Simulation summary

At the r²SCAN level, the (10-10) surface of Cs3Cl2Br (P-3m1) (8.6 Å film) shows an E_vac − E_CBM of 1.20 eV.
According to r²SCAN, GeTe3 (P4/mmm) has a cell volume per atom of 29.9 Å³/atom.
According to HSE06, Lu_Cd in stannite Cu2CdGeTe4 (1 in 4) has a computed largest gap near EF of 0.393 eV and a computed E_gap (HOMO-LUMO) of 0.000 eV.
At the r²SCAN level, neutral V_B (next to 2 As and 2 P) in B4PAs2Sb (Pmm2) (64-atom cell) shows a mean outward relaxation of the nearest neighbours around the defect of 0.042 Å and a greatest distance moved by any host atom of 0.142 Å.
At the r²SCAN+D3(BJ) level, the (110) surface of ScZrRuAg (P4mm) (4.5 Å film) shows a surface formation energy of 1.70 J/m2.
According to BEEF-vdW, a neutral Si vacancy (next to 10 Mo) in Mo10Si5P (C2) (32-atom cell) has a density of electronic states g(E) within roughly 0.4 eV on either side of the Fermi level of 0.683 states/eV per atom.
According to MS1, P_C in Sc2ZrAlC (P4/mmm) (1 in 6) has a density of electronic states g(E) within roughly 0.4 eV on either side of the Fermi level of 0.412 states/eV per atom.
At the mBEEF level, Ta_Ti (site 1 of 3) in Ti10Ga6C (P-31m) (3.33% Ta) shows a density of electronic states g(E) within roughly 0.4 eV on either side of the Fermi level of 0.853 states/eV per atom.
At the r²SCAN+SOC level, neutral Ta_Mo (next to 4 Mo and 4 Ta) in Ta5Mo3 (Pmm2) (32-atom cell) shows a density of electronic states g(E) within roughly 0.4 eV on either side of the Fermi level of 0.916 states/eV per atom.
At the r²SCAN+D3(BJ) level, SrCa5Ga4P8 (C2) shows an effective mass of electrons of 0.40 m₀.
According to r²SCAN, In6P2As3Sb (C2) has a unit-cell edge length a of 6.116 Å, a cell length b of 18.32 Å and a c of 6.116 Å.
According to r²SCAN, Sr3RhIn3Sn2 (10-10) (P-62m) (20.0 Å film) has a work function Φ of 3.10 eV.
According to vdW-DF3-opt2, As_Ge in CaAu2Ge2 (I4/mmm) (1 in 10) has a ΔE_sub of 0.06 eV.
At the r²SCAN+rVV10 level, ReW2Ni12 (I4/m) shows a density of electronic states g(E) within roughly 0.4 eV on either side of the Fermi level of 0.925 states/eV per atom and a ΔE_mix vs. I4/m ReNi4 and I4/m WNi4 of -2.352 meV/atom.
At the r²SCAN level, Ge_Pt in L12 MnPt3 (1 in 24) shows a density of electronic states g(E) within roughly 0.4 eV on either side of the Fermi level of 0.585 states/eV per atom, a spin polarization near the Fermi level of 17.44 %, a total spin magnetic moment of the cell of 36.84 μB and a largest atomic spin magnetic moment of 4.175 μB.
According to HISS, barium indate (001) (C2/m) (17.8 Å film) (remark: doubtful: it includes the strain energy of another functional's geometry) has a surface formation energy of 1.12 J/m2.